Calculated properties

- an O vacancy with added H near the interface of amorphous Al2O3 on amorphous InGaZnO4, 5.1 Å into the amorphous Al2O3 from interface 1: DFT-HSE06 (remark: one site in one model; a nearby site is lower; a lower state of another sort isn't counted; a lower structure may be missing; the passivant doesn't stay bonded at the defect; not checked against measurements) binding energy (positive if bound) relative to a free H atom (Fermi level at the VBM of amorphous InGaZnO4) 5.75 eV, binding energy (positive if bound) relative to a free H atom (Fermi level at mid-gap of amorphous InGaZnO4) 4.44 eV, binding energy (positive if bound) relative to a free H atom (Fermi level at the CBM of amorphous InGaZnO4) 3.13 eV
- Sn on Ga's site with added H near the interface of amorphous SiO2 on amorphous InGaZnO4, 0.2 Å into the amorphous InGaZnO4 from interface 1: DFT-r2SCAN (remark: one site in one model; not checked against measurements) binding energy (positive if bound) relative to a free H atom (Fermi level at the VBM of amorphous InGaZnO4) 4.37 eV, binding energy (positive if bound) relative to a free H atom (Fermi level at mid-gap of amorphous InGaZnO4) 3.61 eV, binding energy (positive if bound) relative to a free H atom (Fermi level at the CBM of amorphous InGaZnO4) 2.86 eV
- near-interfacial V_O defect with one H atom added, a-Al2O3 on a-In3GaZn2O8, d_int = 1.3 Å (in a-Al2O3, from interface #1): HISS (remark: one site in one model; a nearby site is lower; a lower state of another sort isn't counted; a lower structure may be missing; the passivant doesn't stay bonded at the defect; includes a wider rearrangement of the stack; its depth differs with its charge; not checked against measurements) binding energy (positive if bound) relative to a free H atom (Fermi level at the VBM of amorphous In3GaZn2O8) 6.86 eV, binding energy (positive if bound) relative to a free H atom (Fermi level at mid-gap of amorphous In3GaZn2O8) 5.27 eV, binding energy (positive if bound) relative to a free H atom (Fermi level at the CBM of amorphous In3GaZn2O8) 3.68 eV
- Ge_Zn with added H near the a-HfO2/a-InGaZn4O7 interface, d_int = 2.3 Å (in a-InGaZn4O7, from interface #1): DFT-r2SCAN (remark: one site in one model; not checked against measurements) binding energy (positive if bound) relative to a free H atom (Fermi level at the VBM of amorphous InGaZn4O7) 4.63 eV, binding energy (positive if bound) relative to a free H atom (Fermi level at mid-gap of amorphous InGaZn4O7) 3.97 eV, binding energy (positive if bound) relative to a free H atom (Fermi level at the CBM of amorphous InGaZn4O7) 3.31 eV
- amorphous Al2O3/bixbyite In2O3(001) heterostructure containing a near-interface Al_In center with extra H, located in bixbyite-type In2O3 at a distance of 3.7 Å from interface 1: HISS (remark: one site in one model; not checked against measurements) binding energy (positive if bound) relative to a free H atom (Fermi level at the VBM of bixbyite In2O3) 5.81 eV, binding energy (positive if bound) relative to a free H atom (Fermi level at mid-gap of bixbyite In2O3) 4.04 eV, binding energy (positive if bound) relative to a free H atom (Fermi level at the CBM of bixbyite In2O3) 2.26 eV
- O dangling bond (backed by one Si) with added H near the interface of SiO2 on Si(001) (model 4), d_int = 7.4 Å (in a-SiO2, from interface #1): DFT-HSE06 (remark: one site in one model; a lower structure may be missing; this method missed its lab check) binding energy (positive if bound) relative to a free H atom (charge 0 before and after) 5.53 eV, binding energy (positive if bound) relative to a free H atom (Fermi level at the VBM of Si) 5.53 eV, binding energy (positive if bound) relative to a free H atom (Fermi level at mid-gap of Si) 4.98 eV, binding energy (positive if bound) relative to a free H atom (Fermi level at the CBM of Si) 4.42 eV
- O on As's site with added H near the interface of Al2O3 on As-terminated In0.5Ga0.5As(001), 4.4 Å into the In0.5Ga0.5As from interface 1, the upper As-terminated (001) face of In0.5Ga0.5As against Al2O3: HISS (remark: one site in one model; not checked against measurements) binding energy (positive if bound) relative to a free H atom (charge +1 before and after) 2.62 eV, binding energy (positive if bound) relative to a free H atom (charge 0 before and after) 3.00 eV, binding energy (positive if bound) relative to a free H atom (Fermi level at mid-gap of In0.5Ga0.5As) 2.63 eV
- near-interfacial V_In defect with one H atom added, a-HfO2 on a-In3GaZn2O8, d_int = 3.2 Å (in a-In3GaZn2O8, from interface #1): DFT-HSE06 (remark: one site in one model; includes a wider rearrangement of the stack; a broken-symmetry spin state; not checked against measurements) binding energy (positive if bound) relative to a free H atom (charge +2 before and after) 4.90 eV, binding energy (positive if bound) relative to a free H atom (Fermi level at the VBM of amorphous In3GaZn2O8) 4.90 eV